Computed values

Crystal & Symmetry & Theory & DOS at the Fermi level [per eV per atom] \\
\hline
Mg₃InGa₃ & C2/m, no. 12 & r2SCAN & 0.37 \\
Ba₂Pd₂Ge & Fdd2, no. 43 & r2SCAN & 0.075 \\
YbRhIn₅ & P4/mmm, no. 123 & r2SCAN & 0.37 \\
NbRh₅Ga₄ & P4/mmm, no. 123 & r2SCAN & 0.31 \\